Simulation summary

DFT-PBEsol gives orthorhombic Fe$_{2}$NiPt (Pmm2) (-1.5% (010) biaxial strain, out-of-plane dimension fixed) a mean distance to the nearest neighbour of 2.505 Å, a shortest distance from Fe to its first shell of neighbours of 2.473 Å and a longest distance from Fe to its first shell of neighbours of 2.630 Å.
DFT-PBEsol gives KI (Fm-3m) (at 3 GPa) an electron effective mass of 0.29 m_e. Experimentally, KI (Fm-3m) at ambient pressure has an electron mass of 0.536 m_e (polaron mass, low temperature, cyclotron resonance).